Relaxed structures from a DFT study of these cases:
- a Si dangling bond (backed by two Si and one O) with added OH near the interface of Al2O3 on Si(001)
- a Si dangling bond (backed by two Si and one O) near the interface of Al2O3 on Si(001)

They can include metastable forms and reference structures, such as a clean host or a free molecule. Learned potentials proposed many of the starting structures, and made any amorphous part.

A periodic cell (Al54H4O94Si104), relaxed in r2SCAN:
256
Lattice="10.8885 0 0 0 10.8885 0 0.0498 0.3116 31.9149" pbc="T T T"
O 1.464 4.263 0.002
O 4.043 7.103 0.092
Si 8.37 2.581 0.546
Si 0.242 5.303 0.509
Si 5.111 5.93 0.522
Si 6.006 10.438 0.487
Si 7.74 8.775 0.626
Si 10.696 0.435 0.681
Si 2.57 3.205 0.673
Si 3.048 8.265 0.695
Si 6.865 1.346 1.836
Si 1.385 6.975 1.787
Si 6.811 6.984 1.824
Si 1.438 1.563 1.935
Si 9.573 4.173 1.859
Si 9.492 9.702 1.881
Si 4.106 4.354 1.971
Si 4.312 9.69 1.986
Si 5.518 2.855 3.14
Si 8.215 5.603 3.145
Si 2.848 0.174 3.217
Si 0.041 8.325 3.161
Si 8.208 0.149 3.341
Si 0.016 2.868 3.305
Si 2.71 5.677 3.295
Si 5.548 8.283 3.356
Si 6.863 4.235 4.527
Si 9.564 6.971 4.548
Si 1.424 9.693 4.534
Si 4.16 1.556 4.585
Si 1.387 4.265 4.626
Si 9.572 1.518 4.666
Si 4.11 6.978 4.655
Si 6.882 9.657 4.695
Si 0.079 0.146 5.947
Si 5.498 5.583 5.928
Si 5.495 0.178 5.976
Si 2.777 2.897 5.951
Si 8.202 2.911 5.962
Si 0.028 5.631 5.958
Si 8.252 8.301 5.998
Si 2.757 8.359 5.963
Si 1.419 1.522 7.315
Si 6.858 1.543 7.336
Si 4.14 4.254 7.304
Si 9.567 4.266 7.325
Si 6.851 6.942 7.319
Si 1.406 6.989 7.321
Si 4.119 9.706 7.329
Si 9.615 9.69 7.322
Si 2.763 0.167 8.692
Si 8.246 0.169 8.671
Si 0.044 2.885 8.671
Si 5.488 2.914 8.674
Si 2.787 5.619 8.662
Si 8.214 5.611 8.694
Si 5.492 8.329 8.67
Si 0.066 8.35 8.691
Si 4.13 1.545 10.009
Si 1.415 4.258 10.012
Si 9.574 7.007 10.024
Si 6.878 9.692 10.019
Si 9.581 1.529 10.072
Si 6.857 4.252 10.051
Si 4.143 6.967 10.053
Si 1.402 9.703 10.075
Si 5.535 0.218 11.331
Si 0.048 5.641 11.343
Si 2.76 2.878 11.368
Si 8.185 2.879 11.425
Si 5.546 5.637 11.424
Si 2.767 8.325 11.404
Si 8.227 8.345 11.417
Si 0.04 0.166 11.461
Si 4.187 9.743 12.634
Si 4.179 4.201 12.681
Si 9.546 4.32 12.687
Si 6.837 1.507 12.824
Si 1.413 1.553 12.791
Si 1.374 6.963 12.757
Si 6.917 6.995 12.832
Si 9.532 9.705 12.839
Si 2.867 0.144 14.048
Si 10.852 2.976 14.04
Si 2.823 5.555 13.966
Si 5.546 8.486 14.042
Si 5.471 2.89 14.166
Si 8.281 5.593 14.212
Si 10.884 8.304 14.164
Si 8.158 0.166 14.264
Si 4.156 7.041 15.159
Si 1.46 4.226 15.338
Si 1.461 9.702 15.356
Si 9.515 1.675 15.502
Si 6.858 4.212 15.543
Si 4.109 1.51 15.561
Si 9.594 6.959 15.676
Si 6.765 9.701 15.705
Si 0.486 0.637 16.393
Si 5.632 5.932 16.547
Si 2.167 2.332 16.566
Si 2.707 8.16 16.59
Si 0.541 5.841 16.727
Si 7.988 2.726 17.046
Si 7.935 8.084 17.013
Si 5.594 0.455 17.092
O 1.579 7.064 17.116
O 6.785 6.902 17.262
O 6.975 1.397 17.515
O 4.491 5.387 17.569
H 0.165 0.36 17.825
O 3.625 8.72 17.787
O 2.16 2.403 18.233
O 0.474 5.075 18.175
H 4.784 4.951 18.414
O 8.487 8.729 18.382
O 8.37 3.317 18.481
O 5.194 0.397 18.739
Al 1.598 0.875 19.254
Al 0.991 3.647 19.254
O 1.491 10.05 19.272
Al 7.022 0.876 19.411
Al 3.748 8.232 19.435
O 8.782 0.585 19.598
O 0.327 2.052 19.702
O 2.412 4.655 19.725
Al 1.133 6.064 19.744
O 5.445 7.585 19.658
O 5.307 4.738 19.838
O 7.917 5.552 19.881
Al 8.648 9.589 19.923
O 2.248 7.475 19.99
Al 6.272 6.125 20.112
O 10.689 7.241 20.083
Al 7.744 3.721 20.161
O 6.602 2.313 20.299
Al 0.865 8.797 20.344
O 6.923 10.144 20.311
Al 4.398 0.225 20.412
O 2.857 1.074 20.513
O 0.096 4.741 20.504
Al 9.841 1.532 20.647
Al 3.838 4.435 20.667
Al 9.173 6.54 20.717
O 4.269 9.41 20.666
O 10.169 9.634 20.806
Al 6 8.744 20.953
O 8.105 8.048 21.076
O 9.109 3.068 21.21
O 4.115 3.02 21.67
O 6.14 6.544 21.846
O 5.261 0.716 21.89
Al 2.7 1.974 22.035
O 10.617 0.899 22.077
Al 5.857 2.486 22.065
O 6.946 4.024 22.062
O 3.425 5.518 22.073
O 1.382 9.216 22.119
Al 10.513 4.353 22.157
O 1.468 3.253 22.252
O 9.101 5.627 22.27
Al 10.627 10.001 22.523
O 6.206 9.117 22.721
Al 4.692 6.457 22.815
O 7.384 1.642 22.91
Al 8.21 8.399 22.866
Al 6.679 10.912 22.89
Al 8.342 3.093 22.996
Al 2.177 4.676 23.015
Al 7.248 5.538 23.113
O 0.725 5.621 23.056
O 10.001 8.288 23.184
O 8.348 10.174 23.241
O 3.991 7.95 23.283
O 2.109 1.004 23.364
Al 2.437 8.757 23.407
O 10.085 3.119 23.508
Al 0.334 1.695 23.632
O 5.316 2.71 23.975
O 5.497 5.544 24.049
Al 10.902 6.982 23.961
O 7.662 7.127 23.965
O 7.956 4.313 24.332
Al 4.989 9.184 24.266
O 10.707 10.808 24.272
O 2.979 4.055 24.426
O 5.769 10.817 24.497
O 1.471 7.845 24.588
O 3.23 9.823 24.634
Al 4.744 4.166 24.722
Al 9.089 10.454 24.843
Al 2.195 0.443 25.104
Al 5.102 1.406 25.096
O 1.025 2 25.396
O 10.253 6.144 25.367
Al 8.871 5.048 25.603
Al 7.386 7.657 25.645
O 5.701 8.284 25.645
O 3.473 1.572 25.723
O 8.538 9.023 25.715
Al 2.303 3.143 25.887
O 8.546 0.593 26.188
Al 1.973 8.396 26.233
O 7.716 6.082 26.45
O 1.466 10.186 26.426
O 4.47 4.313 26.497
O 1.846 4.912 26.524
O 5.883 2.003 26.577
O 9.873 4.212 26.822
O 3.458 7.422 26.764
Al 0.279 5.716 26.922
Al 3.382 5.683 27.076
Al 7.358 1.356 27.191
O 0.783 7.492 27.204
Al 5.18 8.097 27.419
Al 8.221 9.731 27.378
Al 4.715 2.84 27.683
O 7.235 8.272 27.695
Al 0.412 10.854 27.715
O 2.712 2.888 27.762
O 9.942 9.709 27.95
Al 9.675 2.963 28
O 7.964 2.635 28.185
Al 7.605 6.571 28.175
O 7.05 10.871 28.225
O 10.608 1.5 28.339
O 5.638 6.519 28.252
O 4.673 9.413 28.377
O 9.425 6.872 28.537
Al 10.629 8.117 28.5
O 0.518 5.204 28.688
O 4.416 1.334 28.773
Al 1.902 4.176 28.936
O 3.306 5.266 28.862
O 1.786 10.92 28.921
Al 2.688 1.522 28.96
O 5.591 3.757 28.961
Al 5.445 10.738 29.121
O 7.951 5.206 29.293
Al 4.997 5.383 29.419
Al 7.274 3.621 29.532
Al 9.805 5.393 29.619
O 9.906 3.501 29.687
O 1.636 2.66 29.925
O 0.557 8.558 29.902
Al 10.834 2.05 30.186
Al 1.392 9.928 30.37
O 5.704 10.921 30.834
O 0.381 0.407 31.03
O 5.533 5.555 31.029
O 7.533 3.151 31.153
O 10.287 6.016 31.159
H 8.212 8.716 31.155
H 3.449 2.905 31.511
O 2.637 9.623 31.474
O 9.784 1.978 31.88

A periodic cell (Al54H4O94Si104), relaxed in r2SCAN:
256
Lattice="10.8885 0 0 0 10.8885 0 0.0498 0.3116 31.9149" pbc="T T T"
O 4.071 7.113 0.088
Si 0.257 5.309 0.504
Si 5.134 5.935 0.521
Si 6.025 10.441 0.492
Si 8.383 2.586 0.552
Si 7.766 8.784 0.624
Si 10.713 0.441 0.684
Si 2.59 3.217 0.66
Si 3.067 8.27 0.685
Si 6.888 1.348 1.842
Si 1.41 6.978 1.781
Si 6.84 6.989 1.818
Si 1.464 1.571 1.926
Si 9.599 4.174 1.86
Si 9.517 9.706 1.884
Si 4.131 4.358 1.965
Si 4.332 9.691 1.984
Si 5.548 2.864 3.138
Si 8.248 5.612 3.142
Si 2.878 0.185 3.212
Si 0.075 8.332 3.158
Si 8.24 0.156 3.343
Si 0.049 2.875 3.304
Si 2.741 5.684 3.291
Si 5.578 8.287 3.353
Si 6.901 4.24 4.523
Si 9.603 6.978 4.544
Si 1.46 9.699 4.529
Si 4.195 1.562 4.582
Si 1.424 4.27 4.625
Si 9.61 1.522 4.667
Si 4.147 6.979 4.655
Si 6.917 9.661 4.692
Si 0.122 0.151 5.946
Si 2.819 2.905 5.948
Si 5.544 5.587 5.929
Si 5.536 0.187 5.972
Si 8.243 2.92 5.961
Si 0.07 5.641 5.955
Si 8.297 8.31 5.992
Si 2.798 8.368 5.96
Si 1.467 1.527 7.311
Si 6.903 1.548 7.334
Si 4.191 4.252 7.304
Si 9.613 4.275 7.321
Si 1.453 6.995 7.319
Si 6.904 6.95 7.312
Si 4.164 9.713 7.326
Si 9.662 9.694 7.321
Si 2.815 0.177 8.692
Si 8.297 0.179 8.666
Si 0.097 2.896 8.661
Si 5.537 2.913 8.682
Si 2.846 5.628 8.655
Si 8.27 5.625 8.693
Si 5.548 8.339 8.658
Si 0.117 8.357 8.693
Si 4.185 1.539 10.027
Si 1.483 4.259 10
Si 6.91 4.267 10.043
Si 4.209 6.975 10.041
Si 9.636 7.01 10.034
Si 6.932 9.698 10.012
Si 9.635 1.544 10.058
Si 1.461 9.708 10.072
Si 5.594 0.204 11.347
Si 0.138 5.645 11.336
Si 0.098 0.183 11.443
Si 2.82 2.89 11.378
Si 8.247 2.904 11.408
Si 5.604 5.648 11.425
Si 2.848 8.336 11.393
Si 8.275 8.353 11.414
Si 4.241 4.218 12.694
Si 9.632 4.327 12.667
Si 1.487 6.961 12.743
Si 4.266 9.714 12.673
Si 6.895 1.537 12.799
Si 1.472 1.555 12.789
Si 6.972 7 12.839
Si 9.585 9.728 12.809
Si 2.94 0.157 14.044
Si 10.904 2.971 14.04
Si 2.916 5.567 14.019
Si 0.093 8.325 14.078
Si 5.599 8.44 14.119
Si 8.216 0.211 14.226
Si 5.54 2.905 14.168
Si 8.385 5.617 14.18
Si 1.506 4.224 15.336
Si 4.257 6.973 15.33
Si 1.523 9.696 15.312
Si 9.568 1.673 15.512
Si 6.989 4.21 15.5
Si 4.155 1.534 15.569
Si 9.716 7.029 15.595
Si 6.839 9.782 15.673
Si 0.536 0.61 16.372
Si 2.19 2.324 16.569
Si 5.939 5.952 16.625
Si 2.726 8.17 16.601
Si 0.569 5.85 16.697
Si 8.155 8.268 16.922
Si 5.621 0.472 17.102
Si 8.043 2.717 17.072
O 1.628 7.042 17.132
O 7.067 7.057 17.076
O 6.986 1.421 17.541
H 0.216 0.325 17.804
O 3.539 8.832 17.812
O 5.476 5.39 18.038
O 0.412 5.084 18.141
O 2.13 2.398 18.237
O 8.625 8.847 18.346
O 8.433 3.301 18.51
O 5.187 0.395 18.744
H 4.994 4.368 19.149
Al 0.914 3.649 19.229
Al 1.581 0.869 19.269
O 1.439 10.05 19.314
Al 6.982 0.861 19.449
Al 3.678 8.28 19.443
O 5.379 7.643 19.504
O 8.739 0.597 19.657
O 0.303 2.041 19.716
O 2.343 4.668 19.681
Al 1.049 6.077 19.717
Al 6.069 6.052 19.663
O 7.78 5.534 19.828
Al 8.619 9.609 19.938
O 2.179 7.478 19.983
O 5.106 4.589 20.111
O 10.601 7.238 20.069
Al 7.759 3.718 20.183
O 6.572 2.34 20.284
O 6.877 10.1 20.311
Al 0.799 8.789 20.365
Al 4.385 11.059 20.436
O 2.844 1.053 20.531
O 10.918 4.74 20.474
Al 9.827 1.522 20.681
Al 9.05 6.533 20.659
O 4.236 9.365 20.729
Al 3.561 4.374 20.849
O 10.125 9.637 20.843
Al 6.01 8.579 20.956
O 8.061 8.052 21.06
O 9.104 3.067 21.243
O 5.999 6.616 21.65
O 4.031 2.98 21.79
O 5.255 0.717 21.878
O 10.594 0.895 22.115
Al 2.613 1.941 22.061
Al 5.817 2.49 22.07
O 6.919 4.011 22.057
Al 10.447 4.348 22.13
O 3.273 5.545 22.147
O 1.332 9.203 22.145
O 1.459 3.31 22.193
O 9.014 5.616 22.205
Al 10.578 9.992 22.553
Al 4.639 6.474 22.73
O 6.197 9.098 22.727
O 7.36 1.634 22.903
Al 8.164 8.403 22.853
Al 6.651 10.897 22.866
Al 8.305 3.088 23.024
Al 7.203 5.538 23.044
Al 2.067 4.684 23.116
O 0.609 5.608 23.089
O 9.949 8.285 23.211
O 8.326 10.176 23.23
O 3.96 7.944 23.3
O 2.025 1.015 23.409
Al 2.41 8.75 23.415
O 10.063 3.111 23.533
Al 0.25 1.649 23.714
O 5.454 5.529 23.94
O 7.601 7.112 23.925
O 5.32 2.718 24.001
Al 10.856 6.998 23.993
O 7.928 4.333 24.318
Al 4.97 9.174 24.256
O 10.644 10.794 24.312
O 2.935 4.03 24.46
O 5.744 10.814 24.487
O 1.446 7.834 24.6
O 3.207 9.829 24.625
Al 4.715 4.18 24.704
Al 9.021 10.436 24.852
Al 2.185 0.429 25.132
Al 5.091 1.405 25.103
O 10.21 6.16 25.398
O 0.986 1.974 25.464
Al 8.837 5.047 25.605
Al 7.339 7.634 25.613
O 3.456 1.565 25.729
O 5.67 8.279 25.651
O 8.479 9.002 25.716
Al 2.278 3.122 25.92
O 8.501 0.578 26.197
Al 1.953 8.383 26.246
O 7.675 6.082 26.446
O 1.451 10.17 26.434
O 4.465 4.329 26.489
O 1.82 4.908 26.544
O 5.861 1.995 26.592
O 9.84 4.209 26.826
O 3.437 7.419 26.773
Al 0.249 5.715 26.94
Al 3.365 5.682 27.084
Al 7.332 1.348 27.214
O 0.764 7.487 27.218
Al 5.165 8.098 27.433
Al 8.185 9.717 27.386
Al 4.703 2.846 27.689
O 7.2 8.271 27.729
Al 0.388 10.854 27.711
O 2.711 2.891 27.772
O 9.917 9.704 27.937
Al 9.652 2.962 28.009
O 7.942 2.63 28.2
Al 7.581 6.57 28.175
O 7.028 10.863 28.244
O 10.581 1.494 28.349
O 5.612 6.512 28.253
O 4.646 9.412 28.391
O 9.408 6.866 28.533
Al 10.605 8.12 28.503
O 0.497 5.2 28.699
O 4.403 1.334 28.787
Al 1.885 4.18 28.948
O 3.289 5.265 28.872
O 1.769 10.923 28.914
Al 2.677 1.521 28.968
O 5.574 3.756 28.97
Al 5.426 10.735 29.135
O 7.934 5.207 29.296
Al 4.98 5.383 29.426
Al 7.257 3.622 29.546
Al 9.786 5.392 29.627
O 9.889 3.499 29.695
O 1.62 2.659 29.926
O 0.531 8.569 29.904
Al 10.82 2.046 30.187
Al 1.388 9.927 30.365
O 5.704 10.924 30.844
O 0.387 0.408 31.033
O 5.543 5.553 31.028
O 7.535 3.16 31.168
O 10.286 6.017 31.162
H 8.24 8.73 31.152
H 3.464 2.924 31.49
O 2.645 9.617 31.458
O 9.793 1.98 31.884
O 1.534 4.589 31.905

A periodic cell (Al54H4O94Si104), relaxed in HSE06:
256
Lattice="10.8885 0 0 0 10.8885 0 0.0498 0.3116 31.9149" pbc="T T T"
O 1.434 4.245 0.076
O 4.023 7.099 0.131
Si 0.223 5.298 0.544
Si 5.099 5.931 0.542
Si 5.999 10.432 0.514
Si 8.369 2.584 0.563
Si 10.691 0.456 0.696
Si 2.548 3.196 0.722
Si 3.028 8.256 0.731
Si 7.731 8.777 0.67
Si 1.371 6.967 1.822
Si 6.862 1.345 1.851
Si 9.553 4.175 1.892
Si 6.794 6.985 1.855
Si 9.489 9.714 1.904
Si 1.421 1.562 1.983
Si 4.102 4.351 1.992
Si 4.3 9.688 2.008
Si 2.84 0.17 3.246
Si 5.515 2.852 3.159
Si 8.198 5.606 3.173
Si 0.032 8.329 3.185
Si 10.888 2.873 3.338
Si 2.706 5.673 3.319
Si 8.203 0.154 3.361
Si 5.536 8.285 3.381
Si 4.155 1.556 4.605
Si 6.853 4.232 4.551
Si 9.554 6.974 4.569
Si 1.417 9.69 4.558
Si 9.56 1.52 4.694
Si 1.381 4.265 4.651
Si 4.101 6.977 4.678
Si 6.877 9.659 4.713
Si 5.491 5.583 5.947
Si 0.073 0.147 5.965
Si 5.491 0.18 5.993
Si 2.772 2.897 5.969
Si 8.193 2.913 5.986
Si 0.022 5.635 5.976
Si 8.245 8.304 6.016
Si 2.75 8.358 5.985
Si 1.415 1.521 7.33
Si 4.135 4.253 7.321
Si 9.562 4.267 7.342
Si 6.846 6.942 7.333
Si 1.4 6.989 7.341
Si 4.115 9.707 7.344
Si 9.61 9.69 7.338
Si 6.852 1.543 7.355
Si 2.76 0.167 8.705
Si 8.244 0.171 8.684
Si 0.041 2.886 8.683
Si 5.483 2.915 8.689
Si 2.784 5.619 8.676
Si 8.21 5.613 8.707
Si 5.489 8.33 8.682
Si 0.062 8.352 8.706
Si 4.127 1.545 10.021
Si 1.414 4.256 10.022
Si 9.572 7.007 10.036
Si 6.877 9.692 10.028
Si 9.58 1.529 10.082
Si 6.854 4.253 10.062
Si 4.141 6.967 10.063
Si 1.401 9.703 10.087
Si 5.536 0.218 11.335
Si 0.05 5.641 11.347
Si 2.757 2.877 11.378
Si 8.185 2.881 11.431
Si 5.545 5.639 11.432
Si 2.767 8.324 11.413
Si 8.226 8.347 11.425
Si 0.041 0.167 11.47
Si 4.191 9.742 12.636
Si 4.176 4.203 12.685
Si 9.551 4.32 12.688
Si 6.838 1.507 12.826
Si 1.413 1.552 12.803
Si 1.375 6.961 12.762
Si 6.918 6.995 12.837
Si 9.533 9.705 12.843
Si 2.874 0.144 14.048
Si 10.853 2.977 14.044
Si 2.823 5.555 13.973
Si 5.548 8.486 14.046
Si 5.473 2.893 14.161
Si 8.291 5.596 14.208
Si 10.886 8.302 14.165
Si 8.161 0.169 14.262
Si 4.162 7.037 15.165
Si 1.458 4.225 15.343
Si 1.47 9.696 15.348
Si 9.518 1.675 15.501
Si 6.868 4.214 15.527
Si 4.116 1.512 15.553
Si 9.6 6.958 15.679
Si 6.774 9.704 15.7
Si 0.497 0.635 16.376
Si 5.652 5.931 16.541
Si 2.17 2.327 16.555
Si 2.708 8.153 16.59
Si 0.542 5.836 16.74
Si 7.989 2.732 17.037
Si 7.943 8.089 17.012
Si 5.611 0.46 17.078
O 1.576 7.062 17.102
O 6.796 6.909 17.25
O 6.985 1.401 17.503
O 4.532 5.365 17.566
H 0.184 0.349 17.808
O 3.611 8.71 17.795
O 2.154 2.392 18.221
O 0.484 5.078 18.195
H 4.818 4.941 18.413
O 8.489 8.732 18.384
O 8.347 3.329 18.473
O 5.21 0.402 18.72
Al 1.599 0.867 19.259
Al 1.017 3.636 19.255
O 1.47 10.048 19.292
Al 7.029 0.887 19.401
Al 3.734 8.232 19.443
O 8.784 0.588 19.6
O 0.334 2.049 19.696
O 2.433 4.645 19.726
O 5.43 7.579 19.681
Al 1.133 6.047 19.766
O 5.313 4.733 19.852
O 7.906 5.562 19.889
Al 8.641 9.6 19.922
O 2.235 7.471 19.995
Al 6.262 6.126 20.135
O 10.681 7.215 20.107
Al 7.728 3.728 20.155
O 6.598 2.313 20.298
O 6.918 10.155 20.301
Al 4.423 0.23 20.39
Al 0.851 8.786 20.356
O 2.882 1.076 20.492
O 0.15 4.699 20.535
Al 9.842 1.547 20.64
Al 3.846 4.427 20.68
Al 9.139 6.574 20.724
O 4.271 9.421 20.651
O 10.154 9.616 20.817
Al 5.997 8.757 20.951
O 8.077 8.061 21.082
O 9.092 3.076 21.195
O 4.124 3.014 21.679
O 5.254 0.719 21.886
O 6.13 6.533 21.864
Al 2.752 1.923 22.047
O 10.621 0.898 22.059
Al 5.861 2.482 22.066
O 6.942 4.023 22.071
O 3.412 5.496 22.092
O 1.369 9.194 22.125
Al 10.467 4.382 22.16
O 1.491 3.163 22.344
O 9.089 5.645 22.262
Al 10.628 10.005 22.527
O 6.2 9.12 22.719
Al 4.677 6.45 22.824
O 7.37 1.643 22.912
Al 8.199 8.408 22.878
Al 6.665 10.911 22.899
Al 8.33 3.093 22.992
Al 2.166 4.64 23.03
Al 7.234 5.54 23.125
O 0.715 5.595 23.063
O 9.99 8.284 23.191
O 2.143 0.922 23.342
O 3.984 7.954 23.274
O 8.335 10.18 23.255
Al 2.423 8.746 23.416
O 10.071 3.127 23.477
Al 0.388 1.743 23.562
O 5.309 2.711 23.988
Al 10.897 6.973 23.959
O 7.656 7.13 23.972
O 5.491 5.545 24.058
O 7.963 4.32 24.331
Al 4.975 9.172 24.277
O 10.717 10.812 24.257
O 2.983 4.091 24.464
O 5.732 10.812 24.487
O 1.464 7.824 24.586
Al 4.75 4.168 24.736
O 3.202 9.766 24.691
Al 9.106 10.454 24.844
Al 2.164 0.428 25.095
Al 5.09 1.403 25.102
O 1.043 2.017 25.337
O 10.267 6.131 25.371
Al 8.877 5.048 25.607
O 5.703 8.285 25.65
O 3.459 1.55 25.702
Al 7.391 7.663 25.655
O 8.549 9.021 25.712
Al 2.326 3.118 25.883
O 8.529 0.573 26.196
Al 1.988 8.41 26.218
O 1.45 10.197 26.443
O 4.494 4.313 26.509
O 7.729 6.087 26.452
O 5.873 1.986 26.588
O 1.855 4.876 26.606
O 9.873 4.21 26.827
O 3.465 7.418 26.765
Al 0.28 5.724 26.935
Al 3.408 5.683 27.083
Al 7.354 1.348 27.205
O 0.793 7.499 27.198
Al 5.191 8.099 27.427
Al 8.225 9.739 27.368
Al 4.734 2.843 27.706
O 2.751 2.86 27.743
O 7.242 8.272 27.68
Al 0.416 10.85 27.748
O 9.939 9.713 27.949
Al 9.673 2.968 28.01
O 7.964 2.633 28.189
Al 7.617 6.575 28.175
O 7.057 10.866 28.242
O 10.617 1.509 28.343
O 5.651 6.523 28.261
O 4.693 9.41 28.392
O 9.431 6.882 28.548
Al 10.635 8.126 28.491
O 0.509 5.218 28.698
O 4.433 1.337 28.805
Al 1.907 4.185 28.84
O 3.325 5.258 28.857
O 1.795 10.937 28.945
Al 2.705 1.532 28.972
O 5.61 3.762 28.977
Al 5.457 10.733 29.144
O 7.963 5.213 29.296
Al 5.008 5.387 29.429
Al 7.295 3.626 29.545
Al 9.812 5.403 29.632
O 9.9 3.503 29.692
O 1.645 2.698 29.887
O 0.551 8.597 29.886
Al 10.857 2.074 30.188
Al 1.392 9.945 30.391
O 5.709 10.903 30.859
O 5.521 5.574 31.043
O 0.398 0.441 31.05
O 7.54 3.167 31.171
O 10.288 6.006 31.18
H 8.207 8.713 31.204
O 2.605 9.61 31.516
H 3.397 2.877 31.551
O 9.788 1.996 31.899
